DFT results

At the scalar-relativistic r²SCAN level, an isolated pair of neutral Mg and Si atoms (lowest electronic state found, spin-unrestricted) shows a net number of unpaired electrons at 1.2 Å of 2, a net number of unpaired electrons at 1.3 Å of 2, a net number of unpaired electrons at 1.4 Å of 2, a net number of unpaired electrons at 1.5 Å of 2, a net number of unpaired electrons at 1.6 Å of 2 and a net number of unpaired electrons at 1.8 Å of 2.

At the scalar-relativistic r²SCAN level, a neutral V atom interacting with a neutral Hf atom in vacuum (spin treatment: unrestricted, state: lowest found) shows a net number of unpaired electrons at 0.7 Å of 1, a net number of unpaired electrons at 0.8 Å of 1, a net number of unpaired electrons at 0.9 Å of 1, a net number of unpaired electrons at 1 Å of 1, a net number of unpaired electrons at 1.1 Å of 1 and a net number of unpaired electrons at 1.2 Å of 1.

According to scalar-relativistic Hartree-Fock, a neutral Si atom interacting with a neutral Os atom in vacuum (spin treatment: unrestricted, state: lowest found) (remark: unlike r2SCAN's) has a net number of unpaired electrons at 0.4 Å of 2, a net number of unpaired electrons at 0.9 Å of 2, a net number of unpaired electrons at 1 Å of 2 and a net number of unpaired electrons at 1.3 Å of 2.

At the scalar-relativistic r²SCAN level, a neutral Be atom interacting with a neutral Zr atom in vacuum (spin treatment: unrestricted, state: lowest found) shows a net number of unpaired electrons at 1.5 Å of 0.00 and a net number of unpaired electrons at 1.6 Å of 0.00.

At the scalar-relativistic MP2 level, an isolated pair of neutral S atoms (lowest electronic state found, spin-unrestricted) (remark: unlike r2SCAN's) shows a net number of unpaired electrons at 0.4 Å of 2, a net number of unpaired electrons at 0.45 Å of 2, a net number of unpaired electrons at 0.5 Å of 2, a net number of unpaired electrons at 0.6 Å of 2 and a net number of unpaired electrons at 0.7 Å of 2.

According to scalar-relativistic Hartree-Fock, a neutral O atom interacting with a neutral Ne atom in vacuum (spin treatment: unrestricted, state: lowest found) (remark: unlike r2SCAN's) has a net number of unpaired electrons at 0.4 Å of 4, a net number of unpaired electrons at 0.5 Å of 4 and a net number of unpaired electrons at 0.6 Å of 2.

At the scalar-relativistic LDA level, an isolated pair of neutral Al and Br atoms (lowest electronic state found, spin-unrestricted) (remark: unlike r2SCAN's) shows a net number of unpaired electrons at 0.45 Å of 2 and a net number of unpaired electrons at 0.5 Å of 2.

According to scalar-relativistic r²SCAN, a neutral P atom interacting with a neutral Ta atom in vacuum (spin treatment: unrestricted, state: lowest found) has a net number of unpaired electrons at 1.3 Å of 4 and a net number of unpaired electrons at 1.4 Å of 4.

At the scalar-relativistic LDA level, a neutral O atom interacting with a neutral Cr atom in vacuum (spin treatment: unrestricted, state: lowest found) (remark: unlike r2SCAN's) shows a net number of unpaired electrons at 0.125 Å of 0.00, a net number of unpaired electrons at 0.15 Å of 0.00, a net number of unpaired electrons at 0.6 Å of 0.00 and a net number of unpaired electrons at 1.2 Å of 2.

At the scalar-relativistic ωB97M-V level, a neutral Se atom interacting with a neutral Tl atom in vacuum (spin treatment: unrestricted, state: lowest found) (remark: unlike r2SCAN's) shows a net number of unpaired electrons at 0.4 Å of 3 and a net number of unpaired electrons at 0.45 Å of 1.

According to scalar-relativistic MP2, a neutral Cd atom interacting with a neutral Ba atom in vacuum (spin treatment: unrestricted, state: lowest found) (remark: unlike r2SCAN's) has a net number of unpaired electrons at 2.8 Å of 0.00 and a net number of unpaired electrons at 3 Å of 0.00.

According to scalar-relativistic MP2, a neutral Mn atom interacting with a neutral Pt atom in vacuum (spin treatment: unrestricted, state: lowest found) (remark: unlike r2SCAN's) has a net number of unpaired electrons at 1.1 Å of 1, a net number of unpaired electrons at 1.4 Å of 1 and a net number of unpaired electrons at 1.5 Å of 1.

According to scalar-relativistic r²SCAN, an isolated pair of neutral Ne and Zr atoms (lowest electronic state found, spin-unrestricted) has a net number of unpaired electrons at 0.5 Å of 0.00, a net number of unpaired electrons at 0.6 Å of 0.00, a net number of unpaired electrons at 0.7 Å of 2, a net number of unpaired electrons at 0.8 Å of 2, a net number of unpaired electrons at 0.9 Å of 2 and a net number of unpaired electrons at 1 Å of 2.

According to scalar-relativistic MP2, a neutral N atom interacting with a neutral Hg atom in vacuum (spin treatment: unrestricted, state: lowest found) (remark: unlike r2SCAN's) has a net number of unpaired electrons at 1.8 Å of 1.

According to scalar-relativistic CCSD(T), a neutral Na atom interacting with a neutral Te atom in vacuum (spin treatment: unrestricted, state: lowest found) (remark: unlike r2SCAN's) has a net number of unpaired electrons at 0.3 Å of 1.

At the scalar-relativistic Hartree-Fock level, a neutral P atom interacting with a neutral Sb atom in vacuum (spin treatment: unrestricted, state: lowest found) (remark: the basis may hold a barely bound electron too tightly; unlike r2SCAN's) shows a net number of unpaired electrons at 0.4 Å of 4.

According to scalar-relativistic ωB97M-V, a neutral Y atom interacting with a neutral Ru atom in vacuum (spin treatment: unrestricted, state: lowest found) (remark: unlike r2SCAN's) has a net number of unpaired electrons at 0.4 Å of 3 and a net number of unpaired electrons at 0.45 Å of 1.

According to scalar-relativistic r²SCAN, the Zn + Zn system (two neutral atoms in free space) (spin treatment: unrestricted, state: lowest found) has a net number of unpaired electrons at 0.25 Å of 2, a net number of unpaired electrons at 0.3 Å of 2, a net number of unpaired electrons at 0.35 Å of 2, a net number of unpaired electrons at 0.4 Å of 2, a net number of unpaired electrons at 0.45 Å of 2 and a net number of unpaired electrons at 0.5 Å of 2.

According to scalar-relativistic MP2, a neutral Te atom interacting with a neutral Lu atom in vacuum (spin treatment: unrestricted, state: lowest found) (remark: unlike r2SCAN's) has a net number of unpaired electrons at 1 Å of 1 and a net number of unpaired electrons at 1.3 Å of 1.

According to scalar-relativistic r²SCAN, a neutral Ga atom interacting with a neutral Zr atom in vacuum (spin treatment: unrestricted, state: lowest found) has a net number of unpaired electrons at 0.7 Å of 3, a net number of unpaired electrons at 0.8 Å of 3, a net number of unpaired electrons at 0.9 Å of 3, a net number of unpaired electrons at 1 Å of 3, a net number of unpaired electrons at 1.1 Å of 1 and a net number of unpaired electrons at 1.2 Å of 1.

At the scalar-relativistic MP2 level, a neutral Mn atom interacting with a neutral Ir atom in vacuum (spin treatment: unrestricted, state: lowest found) (remark: unlike r2SCAN's) shows a net number of unpaired electrons at 1.5 Å of 0.00 and a net number of unpaired electrons at 1.6 Å of 0.00.

According to scalar-relativistic r²SCAN, a neutral Be atom interacting with a neutral Si atom in vacuum (spin treatment: unrestricted, state: lowest found) has a net number of unpaired electrons at 0.05 Å of 0.00, a net number of unpaired electrons at 0.07 Å of 0.00, a net number of unpaired electrons at 0.1 Å of 0.00, a net number of unpaired electrons at 0.125 Å of 0.00, a net number of unpaired electrons at 0.15 Å of 0.00 and a net number of unpaired electrons at 0.2 Å of 0.00.

At the scalar-relativistic r²SCAN level, a neutral O atom interacting with a neutral Ca atom in vacuum (spin treatment: unrestricted, state: lowest found) (remark: spin-contaminated, so the true ground state's may differ) shows a net number of unpaired electrons at 0.125 Å of 0.00, a net number of unpaired electrons at 0.15 Å of 0.00, a net number of unpaired electrons at 0.2 Å of 0.00, a net number of unpaired electrons at 0.25 Å of 0.00, a net number of unpaired electrons at 0.3 Å of 0.00 and a net number of unpaired electrons at 0.35 Å of 0.00.

At the scalar-relativistic r²SCAN level, a neutral Be atom interacting with a neutral In atom in vacuum (spin treatment: unrestricted, state: lowest found) shows a net number of unpaired electrons at 0.4 Å of 1, a net number of unpaired electrons at 0.45 Å of 1, a net number of unpaired electrons at 0.5 Å of 1, a net number of unpaired electrons at 0.6 Å of 3, a net number of unpaired electrons at 0.7 Å of 3 and a net number of unpaired electrons at 0.8 Å of 3.